| Crystal | System | Theory | Remark | Result |
|---|---|---|---|---|
| amorphous Ga2O3 (a-Ga2O3) | Ga atom (bonded to 6 O; 3.82 Å from the defect) at an O vacancy holding one H (charge +1; as H on metal; the missing O was bonded to 3 Ga; nearest metals Ga at 1.7 Å, Ga at 1.9 Å, Ga at 2.8 Å, Ga at 2.9 Å and Ga at 3.2 Å) | HSE06 on r²SCAN geometries | such values missed their lab check; a learned potential made the glass | ⁷¹Ga QCC (C_Q) 21.5 MHz |
| amorphous 3:2:1 indium-gallium-zinc oxide | Ga atom (bonded to 4 O; 3.45 Å from the defect) at interstitial H (charge -1; as H on metal; nearest metals Zn at 1.7 Å, In at 2.0 Å, Ga at 3.0 Å, In at 3.3 Å and Zn at 3.4 Å) | DFT-r2SCAN | such values missed their lab check; a learned potential made the glass; usually not the lowest form at this charge; includes a lasting rearrangement of the glass | ⁷¹Ga QCC (C_Q) -21.8 MHz; quadrupolar asymmetry 0.78 |
| amorphous 1:1:2 indium-gallium-zinc oxide | Ga atom (bonded to 4 O; 2.70 Å from the defect) at an O vacancy (charge +2; the missing O was bonded to 1 In and 2 Ga; nearest metals Ga at 1.8 Å, In at 2.4 Å, Ga at 2.7 Å, Ga at 3.2 Å and In at 3.6 Å) | LAK on r²SCAN geometries | such values missed their lab check; a learned potential made the glass | ⁷¹Ga QCC (C_Q) 20.0 MHz |
| amorphous 1:4:1 indium-gallium-zinc oxide | Ga atom (bonded to 4 O; 2.52 Å from the defect) at interstitial H (charge -1; as a hydroxyl; nearest metals Ga at 2.5 Å, In at 2.7 Å, In at 2.8 Å, In at 3.2 Å and Ga at 3.2 Å) | HSE06 on r²SCAN geometries | such values missed their lab check; a learned potential made the glass; metals trap two of the electrons, and in HSE06 such forms are almost never as stable as charge +1 | ⁷¹Ga QCC (C_Q) 11.8 MHz |
| amorphous 1:3:6 indium-gallium-zinc oxide | Ga atom (with a share of the trapped electrons; neighbours O at 1.86, 1.87 and 1.88 Å; nearest metal Zn at 2.58 Å; 1.71 Å from the defect) at an O vacancy with one H 2.9 Å away (charge -1; as H on metal; the missing O was bonded to 1 Ga and 3 Zn; the metals nearest to the vacant site are Zn at 1.7 Å, Ga at 1.7 Å, Zn at 1.7 Å, Zn at 2.6 Å and Zn at 2.9 Å) | HSE06 on r²SCAN geometries | such values missed their lab check; a learned potential made the glass; metals trap two of the electrons, and in HSE06 such forms are almost never as stable as charge +1 | ⁷¹Ga QCC (C_Q) -8.3 MHz; quadrupolar asymmetry 0.50 |
| Ga-Zn-O in the amorphous phase (Ga:Zn at. ratio 5:1) | Ga atom (bonded to 5 O at 1.85 to 2.21 Å), quenched, defect-free, sample ID 5 | DFT-r2SCAN | such values missed their lab check; a learned potential made the glass | ⁷¹Ga QCC (C_Q) -22.1 MHz; quadrupolar asymmetry 0.34 |
| amorphous 4:1:1 indium-gallium-zinc oxide | Ga atom (bonded to 4 O; 2.94 Å from the defect) at an O vacancy holding one H (charge -1; as H on metal; the missing O was bonded to 2 In, 1 Ga and 1 Zn; nearest metals Zn at 2.0 Å, In at 2.2 Å, In at 2.3 Å, Ga at 2.5 Å and Ga at 3.3 Å) | HSE06 on r²SCAN geometries | such values missed their lab check; a learned potential made the glass; it may ionize in a larger cell; metals trap two of the electrons, and in HSE06 such forms are almost never as stable as charge +1 | ⁷¹Ga QCC (C_Q) 15.0 MHz |
| amorphous 1:2:1 indium-gallium-zinc oxide | Ga atom (bonded to 4 O at 1.82 to 1.88 Å), quenched, defect-free, sample ID 5 | HSE06 on r²SCAN geometries | such values missed their lab check; a learned potential made the glass | ⁷¹Ga QCC (C_Q) 16.8 MHz |